Simulation summary

- N on Si's site with added H near the interface of pseudomorphic Si0.75Ge0.25 on Si(001), 3.1 Å deep in Si0.75Ge0.25, measured from interface 1: HISS (remark: one site in one model; not checked against measurements) passivation energy referenced to molecular H2 (negative = exothermic, EF at mid-gap of Si0.75Ge0.25) -0.77 eV
- oxygen vacancy with H added, close to the interface between Al2O3 and As-terminated GaAs(001), a-Al2O3, 1.8 Å from interface 1 = upper As-terminated GaAs(001) surface in contact with Al2O3: HISS (remark: one site in one model; not checked against measurements) passivation energy referenced to molecular H2 (negative = exothermic, EF at mid-gap of GaAs) -0.10 eV